1. diffusion of the pair of substitutional Ti and a vacancy on Al sites along the Σ5 (310)[001] symmetric tilt grain boundary in CsCl-type RhAl: DFT-PBEsol (remark: not checked against measurements) E_seg relative to the same defect in bulk RhAl (negative = bound) -0.81 eV